DFT results

In2AlN3 (I-4m2), +1.5% isotropic strain within the (001) plane / PET-OMat-S (machine-learned potential) / E_strain: 3.333 meV atom⁻¹ / mean in-plane stress σ_∥ (positive = tensile): 2.519 GPa
ScNiGe (P63mc), on the lattice of ScNiSn / TPSS / calculated bandgap: 0.00 eV
Y2MnFe3Al4C2 (Fmmm) / GGA-PBEsol / D(E) averaged from about 0.4 eV below to about 0.4 eV above E_F: 0.630 states/eV per atom
Hg2As3P (Pc) / GGA-PBEsol / Voigt–Reuss–Hill shear modulus: 23.32 GPa / Young's modulus (Voigt–Reuss–Hill average): 61.03 GPa / highest zone-center phonon frequency of the computed cell: 347.4 cm-1 / mixing enthalpy with respect to Pna21 HgP2 and Pna21 HgAs2: 18.72 meV atom⁻¹ / Poisson's ratio ν_H in the Hill approximation: 0.308 / polycrystalline P-wave velocity: 3.462 km/s
CuAsS (P-3m1), -2.4% isotropic strain within the (10-10) plane / GGA-PBEsol / D(E) averaged from about 0.2 eV below to about 0.2 eV above E_F: 0.250 states/eV per atom / E_strain: 7.489 meV atom⁻¹ / mean in-plane stress σ_∥ (positive = tensile): -2.937 GPa
In2AlGaP3As (Cm) / GFN1-xTB (tight binding) / highest zone-center phonon frequency of the computed cell: 389.1 cm-1 / mixing enthalpy with respect to Cmm2 In2Ga2P3As and Cmm2 In2Al2P3As: -18.35 meV atom⁻¹
Nb2Ru (P-3m1), at 2 GPa / r²SCAN / D(E) averaged from about 0.2 eV below to about 0.2 eV above E_F: 0.432 states/eV per atom
NbWS3Se (P3m1) / GGA-PBEsol / D(E) averaged from about 0.2 eV below to about 0.2 eV above E_F: 0.502 states/eV per atom
Li2SnSSe2 (Imm2) / MS0 / formation energy from the elements: -0.92 eV per atom
InAl5P6 (R3) / PET-OMat-S (machine-learned potential) / formation energy from the elements: -0.56 eV per atom
SiGe (I2_12_12_1) / PET-MAD-S 1.6 (machine-learned potential) / average κ_L at 300 K: 36.60 W/(m K) / direction-averaged lattice contribution to the thermal conductivity at 300 K with every element isotopically pure: 40.86 W/(m K)
LiSrP (P-6m2) / PBE0 / calculated bandgap: 2.09 eV
Cd2Fe3Si (R-3m), +0.8% isotropic strain within the (0001) plane / r²SCAN / a-axis lattice constant: 5.223 Å / lattice constant c: 11.34 Å / mass density: 7.822 g/cm³ / mean distance to the closest neighbouring atom: 2.544 Å / minimum first-shell distance around Fe: 2.417 Å / longest Fe–X distance (X = first-shell neighbor): 2.963 Å
SrLaSi2 (Pmc2_1) / SOGGA / mean atomic volume: 25.2 Å³ per atom
Au2AgSn (I-4m2) / GGA-PBEsol / formation energy from the elements: -0.09 eV per atom
B2AsSb (R3m), in the unit cell of B2PSb / HSE / calculated lowest direct bandgap: 2.201 eV
CaPbWO6 (P312), in the unit cell of SrPbWO6 / GGA-PBEsol / calculated lowest direct bandgap: 1.584 eV
Ca3MgO4 (Pmmm) / HSE06+BSE / 589 nm refractive index with excitonic contributions included: 1.939
Ga4Al2P5Sb (P3m1) / PET-OMat-S (machine-learned potential) (remark: without LO-TO splitting) / maximum zone-center phonon frequency (no LO-TO splitting): 428 cm-1
KGaSiS4 (I-4) / GGA-PBEsol (remark: doubtful) / electron band mass: 1.36 m_0
GdIr2Si2 (I4/mmm), +1% isotropic strain within the (001) plane / HSE / mean atomic volume: 16.7 Å³ per atom
Ga4BiAs3 (P-43m) / SOGGA / mean atomic volume: 24.5 Å³ per atom
IrIn2 (C2/m), +4.5% biaxial strain in the (001) plane, other dimensions held / HSE / D(E) averaged from about 0.2 eV below to about 0.2 eV above E_F: 0.382 states/eV per atom / E_strain: 54.15 meV atom⁻¹ / mean in-plane stress σ_∥ (positive = tensile): 8.285 GPa
PbSn2ZnSe2S2 (Cm) / PBEsol0+SOC / mixing enthalpy with respect to Cm PbSn2ZnS4 and Cm PbSn2ZnSe4: 6.243 meV atom⁻¹